Calculated properties

Within HSE06 with spin–orbit coupling, the interface of GaAs with In₀.₄₃₇₅Ga₀.₅₆₂₅As₀.₈₁₂₅P₀.₁₈₇₅, strained to GaAs (001) is found to have a conduction band lineup (In₀.₄₃₇₅Ga₀.₅₆₂₅As₀.₈₁₂₅P₀.₁₈₇₅ measured from GaAs) of -0.247 eV, a valence band lineup (GaAs measured from In₀.₄₃₇₅Ga₀.₅₆₂₅As₀.₈₁₂₅P₀.₁₈₇₅) of -0.0724 eV, a calculated Eg(GaAs) of 1.30 eV and a calculated Eg(In₀.₄₃₇₅Ga₀.₅₆₂₅As₀.₈₁₂₅P₀.₁₈₇₅) of 0.985 eV.

Within r2SCAN, Te in Ag at 450 K is found to have a grain-boundary segregation free energy ΔG_seg of -0.405 eV, an E_seg,min of -0.598 eV and a solute misfit volume of 11.7 Å3.

the orthorhombic CaAg(010)/hexagonal Zr₂N₂S(0001) interface was studied in r²SCAN+rVV10 (remark: this method failed a lab check: work of separation), where its ideal work of separation equals 1.05 J/m2.

Within r²SCAN+rVV10 with HSE06 band edges, trigonal SiO₂(011̄1) covered by monoclinic LaNbO₄(110) is found to have a valence band lineup (LaNbO₄ measured from SiO₂) of 1.11 eV and a conduction band lineup (LaNbO₄ measured from SiO₂) of -1.49 eV.

Within r²SCAN+rVV10 with HSE06 band edges, cubic Ge(110) covered by cubic Mg₂Si(110), coincidence cell 3 is found to have a valence band lineup (Mg₂Si measured from Ge) of -0.489 eV and a conduction band lineup (Mg₂Si measured from Ge) of -0.622 eV.

Within r2SCAN, Cr₃Sr₂As₂O₂ (I4/mmm, No. 139) is found to have a ΔEf of -1.56 eV/atom.

Within r²SCAN+rVV10, the tetragonal Sr₂Nb₅O₉(001)/orthorhombic BaCu₂Se₂(100) interface (remark: this method failed a lab check: work of separation) is found to have an ideal work of separation of 1.17 J/m2.

the tetragonal MgTa₂O₆(100)/SiO₂(101) (I4̄2d) interface was studied in r²SCAN+rVV10, where its minimum atom–atom distance between film and substrate equals 1.65 Å.

the cubic Nb(110)/tetragonal InGaAs₂(112) [zincblende (110)] interface was studied in r²SCAN+rVV10, where its minimum atom–atom distance between film and substrate equals 2.58 Å and its interfacial dipole shift equals 0.255 eV.

a film of orthorhombic PtGe₂(110) on cubic BeS(110) was studied in r²SCAN+rVV10 with HSE06 band edges (remark: this method failed a lab check: a barrier's change between two metals on one substrate), where its electron injection barrier equals 1.82 eV and its hole injection barrier equals 2.26 eV.

Ir(001) in contact with rhombohedral perovskite-type LaAlO₃(101̄0) was studied in r²SCAN+rVV10, where its vertical distance across the interface equals 1.59 Å.

Within r²SCAN+rVV10, the cubic PdCu₃(111)/cubic Cu(111) interface is found to have an ideal work of separation of 3.75 J/m2, a minimum atom–atom distance between film and substrate of 2.52 Å and a contact potential difference Φ(PdCu₃) − Φ(Cu) of 0.0419 eV.